DFT results

- Ni2AuIn [Fm-3m]: r²SCAN reflectance at 589 nm 46.98 %, refractive index at a wavelength of 589 nm 2.178, imaginary part of the refractive index at 589 nm 2.517, imaginary part of the refractive index at 193 nm 2.026